Formula, Space group, Method, B_0 [GPa]
Ge5S2Se2Te, R3m, PET-OMat-S (machine-learned potential), 35
ordered Sn0.375Ge0.375Si0.25, #156, DFT (LDA), 64
Zr3Cu2AuAl3, #189, DFT-PBEsol, 136
Nb2SnS6, #164, rVV10, 44
TaTiSi2C4, #156, MACE-MPA-0 (machine-learned potential), 171
tristrontium aluminate, #139, PET-OMAD-S+D3(BJ) (machine-learned potential), 136
Rb3KH4, Pm-3m, DFT-HSE06, 12
RbNa2CuO2, I4mm, DFT-PBEsol, 37